At the TASK level, a near-interface V_O–N defect in the a-SiO2/β-Ga2O3(-201) stack (1.0 Å deep, β-Ga2O3 side of interface 1) (remark: one site in one model; a metastable level in HSE06; includes a wider rearrangement of the stack; the same calculation in HSE06 missed its lab check) shows a transition level above valence band of β-Ga2O3 (+2/+1) of 1.06 eV and a transition level above valence band of β-Ga2O3 (+1/0) of 0.03 eV.
At the TASK level, a near-interface O vacancy complexed with 2 F atoms at a-Al2O3/β-Ga2O3(-201) (d_int = 0.7 Å (in a-Al2O3, from interface #2)) (remark: one site in one model; one charge is only metastable; the glass itself may hold the carrier; includes a wider rearrangement of the stack; the same calculation in HSE06 missed its lab check) shows a transition level above valence band of β-Ga2O3 (+1/0) of 0.03 eV.